Computed values

DFT-r2SCAN run on Ti2Sr2BaO7 [I4/mmm] finished: electrons per atom (filled shells, Ba 5p) = 5.9, band centre from the valence band top (filled shells, Ba 5p) = -10.04 eV, electrons per atom (filled shells, Ti 3d) = 2.0, band centre from the valence band top (filled shells, Ti 3d) = -3.01 eV, electrons per atom (filled shells, O 2p) = 5.1, band centre from the valence band top (filled shells, O 2p) = -1.94 eV
r²SCAN+rVV10 run on SrCa8Sb6 [R-3] finished: electrons per atom (filled shells, Sb 5s) = 1.8, band centre from the valence band top (filled shells, Sb 5s) = -8.31 eV, electrons per atom (filled shells, Sb 5p) = 5.0, band centre from the valence band top (filled shells, Sb 5p) = -1.40 eV
DFT-r2SCAN run on Pt6Cr2B [Fm-3m] finished: electrons per atom (filled shells, Cr 3d) = 4.8, band centre from the Fermi level (filled shells, Cr 3d) = -1.71 eV, electrons per atom (filled shells, Pt 5d) = 9.0, band centre from the Fermi level (filled shells, Pt 5d) = -3.55 eV, electrons per atom (filled shells, B 2p) = 2.6, band centre from the Fermi level (filled shells, B 2p) = -6.06 eV
r²SCAN+U+rVV10 run on FeCs4O3 [P-1] finished: electrons per atom (filled shells, Cs 5p) = 5.9, band centre from the valence band top (filled shells, Cs 5p) = -9.02 eV, electrons per atom (filled shells, Fe 3d) = 6.1, band centre from the valence band top (filled shells, Fe 3d) = -3.21 eV, electrons per atom (filled shells, O 2p) = 5.3, band centre from the valence band top (filled shells, O 2p) = -1.82 eV
r²SCAN+rVV10 run on BaGa2I6 [R3] finished: electrons per atom (filled shells, Ba 5p) = 6.0, band centre from the valence band top (filled shells, Ba 5p) = -12.72 eV, electrons per atom (filled shells, Ga 4s) = 1.1, band centre from the valence band top (filled shells, Ga 4s) = -6.21 eV, electrons per atom (filled shells, Ga 4p) = 1.8, electrons per atom (filled shells, I 5p) = 5.3
DFT-r2SCAN run on Ag2Au9Ga [P4/mmm] finished: electrons per atom (filled shells, Ga 4p) = 2.4, band centre from the Fermi level (filled shells, Ga 4p) = -4.44 eV
r²SCAN+rVV10 run on C13H6S12 [P-1] finished: electrons per atom (filled shells, C 2p) = 3.0, electrons per atom (filled shells, H 1s) = 0.6, band centre from the valence band top (filled shells, H 1s) = -7.29 eV, electrons per atom (filled shells, S 3p) = 3.9, band centre from the valence band top (filled shells, S 3p) = -5.42 eV
DFT-r2SCAN run on TiHf3N4 [R-3m] finished: electrons per atom (filled shells, Hf 5d) = 2.4, band centre from the Fermi level (filled shells, Hf 5d) = -4.91 eV, electrons per atom (filled shells, Ti 3d) = 2.5, band centre from the Fermi level (filled shells, Ti 3d) = -3.48 eV, electrons per atom (filled shells, N 2p) = 4.2, band centre from the Fermi level (filled shells, N 2p) = -5.80 eV
DFT-r2SCAN run on GaZnPtIr [Pmmm] finished: electrons per atom (filled shells, Ga 4s) = 1.2, band centre from the Fermi level (filled shells, Ga 4s) = -8.08 eV, electrons per atom (filled shells, Ga 4p) = 2.4, band centre from the Fermi level (filled shells, Ga 4p) = -5.05 eV
DFT-r2SCAN run on MnYGe3 [P63/mmc] finished: electrons per atom (filled shells, Ge 4p) = 2.9, band centre from the Fermi level (filled shells, Ge 4p) = -3.80 eV
DFT-r2SCAN run on CaAuIn6 [P4/mmm] finished: electrons per atom (filled shells, Au 5d) = 9.5, band centre from the Fermi level (filled shells, Au 5d) = -5.47 eV, electrons per atom (filled shells, In 5s) = 1.1, band centre from the Fermi level (filled shells, In 5s) = -5.90 eV, electrons per atom (filled shells, In 5p) = 2.2, band centre from the Fermi level (filled shells, In 5p) = -3.37 eV
r²SCAN+rVV10 run on C30H20Cd3N14S12 [P-1] finished: electrons per atom (filled shells, H 1s) = 0.6, band centre from the valence band top (filled shells, H 1s) = -6.86 eV, electrons per atom (filled shells, S 3p) = 4.3, band centre from the valence band top (filled shells, S 3p) = -2.47 eV